Computed values

r²SCAN+D3(BJ) predicts that Bi4S3Te3 [Cm] (-3% biaxial strain in the (0001) plane) has a me* of 0.26 m_e.

PBEsol predicts that Li2Ta2SeS3 [P3m1] has a Debye temperature from elastic constants of 383.6 K.

r2SCAN predicts that Ni9ZnSn2 [P4/mmm] (remark: doubtful: it includes the strain energy of another functional's geometry) has a formation energy per atom of -0.12 eV per atom.

GAM gives La4PdPS2 [P2/m] (remark: doubtful: it includes the strain energy of another functional's geometry) a formation energy per atom of -1.21 eV per atom.

r²SCAN+rVV10 gives C4Cl4S3 [P-1] (-1.5% biaxial strain in the (001) plane) a ΔE vs. the undeformed cell of 0.831 meV atom⁻¹ and an average in-plane stress (σxx + σyy)/2 (tensile > 0) of -0.452 GPa.

rev-vdW-DF2 predicts that Sb3Se3O2 [I4/mmm] (on the lattice of Bi3Se3O2) has a computed VBM–CBM gap of 0.00 eV.

PBEsol gives ScGaN2 [P-3m1] a me* of 0.31 m_e.

HSE06 gives Ca2NiPtO6 [P-3m1] a computed VBM–CBM gap of 2.54 eV.

DSH predicts that InAlSe2 [I-42d] has a computed VBM–CBM gap of 2.16 eV.

PET-OMAD-S (machine-learned potential) gives K4TlInCl6 [C2/m] (+1% biaxial strain in the (010) plane) a ΔE vs. the undeformed cell of 0.610 meV atom⁻¹ and an average in-plane stress (σxx + σyy)/2 (tensile > 0) of 0.312 GPa.

LDA gives CsCl-type CaHg [Pm-3m] an electronic density of states near the Fermi level (within about 0.2 eV) of 0.538 states/eV per atom, an average band velocity magnitude at EF of 7.909 10⁵ m/s, a GH of 25.55 GPa, an isotropic Young's modulus in the Voigt–Reuss–Hill (VRH) scheme of 65.36 GPa, a single-crystal elastic constant C11 of 70.78 GPa and a single-crystal elastic constant C12 of 38.51 GPa.

r2SCAN gives Ag7Pb3 [C2/m] (at 10 GPa) a longest Ag bond length in the first coordination shell of 3.135 Å and a (V − V0)/V0 of -10.04 %.

PBEsol gives AgNiIn2 [P3m1] (at 8 GPa) (remark: doubtful: the k-mesh, or the interpolation on it, may be too coarse) an electronic density of states near the Fermi level (within about 0.2 eV) of 0.473 states/eV per atom and an average band velocity magnitude at EF of 5.936 10⁵ m/s.

PBEsol gives TiRu4Al3 [P4/mmm] a formation energy per atom of -0.70 eV per atom.

PBEsol predicts that CrPt3As2 [Ibam] (remark: not the ground state) has a formation energy per atom of -0.07 eV per atom.

PBEsol+DMFT gives tricobalt phosphide [I-4] a largest paramagnetic-state d-shell local moment at long times of 0.636 μB, a maximum equal-time d-shell moment of 1.533 μB and a quasiparticle mass enhancement factor m*/mb of 1.840.

mBEEF predicts that C6H14O5 [C2] (at 6 GPa) has a hole effective mass (harmonic mean over directions) of 1.901 m_e.

r2SCAN predicts that CrNi3S4 [P-43m] has a K0 of 60 GPa.

PBEsol+DMFT predicts that Ir4Fe [C2/m] (at 8 GPa) has a largest paramagnetic-state d-shell local moment at long times of 1.517 μB, a maximum equal-time d-shell moment of 2.292 μB and a quasiparticle mass enhancement factor m*/mb of 1.969.

HSE06 gives CoRuZrSi2 [F222] a computed VBM–CBM gap of 0.00 eV.

PET-OMat-S (machine-learned potential) predicts that Ni3Cu3Ga2 [Pmmm] has a volume of 11.9 Å³ per atom.

N12 gives Li2RhGa [F-43m] (-2.4% biaxial strain in the (001) plane) (remark: doubtful) a ΔE vs. the undeformed cell of 4.689 meV atom⁻¹.

TM predicts that In2PbS5 [P1] (on the lattice of In2SnS5) has a hole effective mass (harmonic mean over directions) of 0.747 m_e.

PBEsol gives Fe6GaAl5 [Cmmm] (spins alternating (001) planes) a volume of 11.5 Å³ per atom.